{"formula": "substitutional Nb at the Al site in amorphous Al2O3 between two Ru(0001) electrodes", "case": "2.1 Å from the electrode's outer plane at interface 1, at a site bonded to 3 O + 2 Ru, 10.5×10¹³ per cm²", "xc": "r²SCAN", "remark": "one site in one model", "defect-to-electrode electron transfer (Bader charge analysis)": 0.16, "minimum bond length at the Nb atom (Nb–O bond) [Å]": 1.950, "Bader charge of the Nb atom [e]": 1.92}